First-principles data

At the DFT-HSE06 level, Mg2Si2AsP3 in C2 (remark: doubtful: it includes the strain energy of another functional's geometry) shows an energy of mixing from MgSiP2 and MgSiAs2 in the I-42d structure of 2.771 meV/atom.